Computed values

According to GFN1-xTB (tight binding), orthorhombic Al3InP3As (space group Amm2) has an energy of mixing from In4P3As and Al4P3As in the Amm2 structure of -140.5 meV/atom.